alpha-quartz SiO2 (P3221), C on O's site next to C on O's site, in its lowest form at each charge | HSE06 (remark: the supercell may bias an open shell's anisotropy; depends on the cell's size; not checked against measurements) | dΔE_f/dε for (001) in-plane biaxial strain (positive in tension), q = -1, ε_F = 0 at the VBM: 73 meV/% | lowest slope of formation energy vs. tensile strain among defect orientations, uniaxial stress along [100], charge -1, Fermi level at the valence band maximum: -33 meV/% | maximum strain derivative of the defect formation energy over orientations, uniaxial tension along [100], charge state -1, Fermi level at the VBM: 91 meV/%
a-InGaZnO (In:Ga:Zn = 4:1:1), O atom (neighbours In at 2.04 Å (which has 4 O), In at 2.07 Å (5 O), In at 2.15 Å (5 O); 2.82 Å from the defect) at interstitial H (charge -1; as H on metal; nearest metals Zn at 1.7 Å, In at 1.8 Å, Ga at 2.8 Å, In at 3.3 Å and In at 3.4 Å) | LAK on r2SCAN geometries (remark: such values missed their lab check; a learned potential made the glass; usually not the lowest form at this charge) | nuclear quadrupole coupling constant C_Q of ¹⁷O: 4.69 MHz | EFG asymmetry parameter η: 0.46